Computed values

compound; space group; functional; formation energy from the elements [eV/atom]; measured
rhombohedral Cr3V3Si2; R32; r2SCAN; -0.39; -
monoclinic Bi2O3; Pm; r2SCAN; -1.17; Bi2O3 (monoclinic, P21/c): formation enthalpy = -574 kJ/mol (298 K)